* HfPd4Zn3 [Pmma]: r²SCAN states at Fermi level with spin-orbit coupling 0.28 per eV per atom
* MnRhPtAl [I-4m2]: r²SCAN states at Fermi level with spin-orbit coupling 0.15 per eV per atom, cohesive energy with spin-orbit coupling 5.19 eV/atom
* Ir₂CaGeSi [I4mm]: r²SCAN states at Fermi level with spin-orbit coupling 0.25 per eV per atom
* Mo3Te2Se2S2 [P3m1]: r2SCAN+rVV10 states at Fermi level with spin-orbit coupling 0.08 per eV per atom
* GaBa₂GeTe₅ [Cmc2₁]: r2SCAN+rVV10 states at Fermi level with spin-orbit coupling 0.38 per eV per atom
* Ba3PtAs4 [Immm]: r2SCAN+rVV10 states at Fermi level with spin-orbit coupling 0.18 per eV per atom
* In₃Ni₁₂Ta [P4/mmm]: r²SCAN states at Fermi level with spin-orbit coupling 0.54 per eV per atom
* Hf2PdCu [P4/mmm]: r²SCAN states at Fermi level with spin-orbit coupling 0.89 per eV per atom
* Co₇Fe₂Hf₃ [R3̄m]: r²SCAN states at Fermi level with spin-orbit coupling 0.98 per eV per atom, cohesive energy with spin-orbit coupling 5.18 eV/atom
* Ir₂La₃ [R3̄]: r²SCAN states at Fermi level with spin-orbit coupling 0.82 per eV per atom, cohesive energy with spin-orbit coupling 5.58 eV/atom
* SnAu₄Ag₅ [P1̄]: r²SCAN states at Fermi level with spin-orbit coupling 0.29 per eV per atom
* Rh₂NbTa₅ [P4̄m2]: r²SCAN states at Fermi level with spin-orbit coupling 0.41 per eV per atom, cohesive energy with spin-orbit coupling 7.16 eV/atom